Simulation summary

1. polar orthorhombic (Pca21) Hf0.25Zr0.75O2 with Ti on 3.12% of the cation sites, stress-free, one quasi-random Zr24Hf7TiO64 cell: HSE06 on r²SCAN+rVV10 geometries (remark: not checked against measurements) calculated band gap E_g (counting any defect levels) 4.7 eV
2. layered hexagonal Al0.67Sc0.33N (layers constrained to be planar) co-doped with 4.17% Hf on the cation sublattice and 4.17% C on the anion sublattice, cell and ions relaxed to zero stress, single Al30Sc16Hf2C2N46 SQS cell: DFT-LDA (remark: the same calculation in HSE06 missed its lab check) calculated band gap E_g (counting any defect levels) 0.6 eV
3. parallel bilayer MgI2 with AbC BcA stacking, registry given bottom first, anions in caps: rev-vdW-DF2 (remark: not checked against measurements) calculated band gap E_g 3.4 eV
4. Sr- and Ta-codoped o-ZrO2 (Pca2₁), Sr at 3.12% and Ta at 6.25% of the cation sublattice, 0 GPa, one Zr29Ta2SrO64 quasirandom supercell, lowest of the unconstrained ferroelectric switching paths found, 32 formula units: HSE06 on r²SCAN+rVV10 geometries calculated band gap E_g (at the transition state) 5.5 eV
5. polar orthorhombic (Pca21) ZrO2 with Ba on 3.12% of the cation sites and Nb on 6.25% of the cation sites, stress-free, one quasi-random Zr29Nb2BaO64 cell, uniform polarization reversal with oxygen crossing the cation planes, through Pbcm: HSE06 on r²SCAN+rVV10 geometries calculated band gap E_g (at the transition state) 4.6 eV
6. Ca-substituted polar orthorhombic HfO2 with Ca on 6.25% of cation sites and 3.12% of the O sites vacant to compensate it, (001) film, -2% biaxial strain, Hf30Ca2O62 SQS cell, homogeneous polarization switching with polar and spacer layers interchanged: HSE06 on r²SCAN+rVV10 geometries calculated band gap E_g (at the transition state) 5.5 eV
7. wurtzite ZnO with Co on 16.7% of the cation sites, stress-free, one quasi-random Zn40Co8O48 cell, uniform polarization reversal through the layered hexagonal structure: HSE06 on r²SCAN+rVV10 geometries (remark: a structure has almost no gap, so the k-mesh may be too coarse; an electronic state is unsure) calculated band gap E_g (at the transition state) 2.1 eV
8. antipolar orthorhombic Pbca ZrO2 with a titanium cation fraction of 12.5%, epitaxially strained to the (001) plane of the polar phase at +2% biaxial strain, in its own lowest-energy orientation, single Zr28Ti4O64 SQS: HSE06 on r²SCAN+rVV10 geometries (remark: not checked against measurements) calculated band gap E_g (counting any defect levels) 4.5 eV
9. Al,P co-doped antipolar orthorhombic Pbca HfO2 with 9.38% Al and 9.38% P on the cation sites, cell and ions relaxed to zero stress, single Hf26Al3P3O64 SQS cell: r2SCAN meta-GGA (remark: not checked against measurements) calculated band gap E_g (counting any defect levels) 4.3 eV
10. a parallel bilayer of MgBr2 on GaSe in AbbA CaB stacking, sites lettered from the bottom, anions in capitals, strained to a common lattice: HSE06 on r²SCAN+rVV10 geometries (remark: not checked against measurements) calculated band gap E_g 2.8 eV
11. charge-compensated Be-doped HfO2, space group Pbcn (No. 60), 3.12% cation-site doping, 1.56% of O sites vacant, epitaxially strained to the (111) plane of the polar phase at +2% biaxial strain, in its own lowest-energy orientation, single Hf31BeO63 SQS: r²SCAN+rVV10 (remark: not checked against measurements) calculated band gap E_g (counting any defect levels) 4.7 eV
12. Zn/Hf co-doped zinc-blende Al0.67Sc0.33N (2.08% Zn and 2.08% Hf, as fractions of cation sites), cell and ions relaxed to zero stress, single Al30Sc16HfZnN48 SQS cell: DFT (PBEsol) (remark: the same calculation in HSE06 missed its lab check) calculated band gap E_g (counting any defect levels) 2.4 eV
13. Gd,Si-codoped polar orthorhombic (Pca2_1) HfO2 with Gd on 12.5% and Si on 6.25% of the cation sites and compensating vacancies on 3.12% of the O sites, cell and ions relaxed to zero stress, single Hf26Gd4Si2O62 SQS cell: HSE06 on r²SCAN+rVV10 geometries (remark: not checked against measurements; the polar phase is strongly distorted; 4f levels left out) calculated band gap E_g (counting any defect levels) 5.6 eV
14. CaTiO3 perovskite, 1 Ca replaced by K and 1 Ti replaced by Nb, 8 formula units, one SQS supercell relaxed to zero stress, P1 symmetry: DD-PBE0 on r²SCAN+rVV10 geometries (remark: not checked against measurements) calculated band gap E_g 3.8 eV
15. Be-Si co-doped wurtzite AlN with 16.7% Be and 16.7% Si on the cation sites, zero stress, single Al32Be8Si8N48 SQS, homogeneous polarization switching via the nonpolar h-BN-like phase: HSE06 on r²SCAN+rVV10 geometries calculated band gap E_g (at the transition state) 4.2 eV
16. Mg-substituted polar orthorhombic Hf0.5Zr0.5O2 with Mg on 6.25% of cation sites and 3.12% of the O sites vacant to compensate it, (001) film, -2% biaxial strain, Hf15Zr15Mg2O62 SQS cell, homogeneous polarization switching via Pbcm with O crossing the cation planes: HSE06 on r²SCAN+rVV10 geometries calculated band gap E_g (at the transition state) 4.8 eV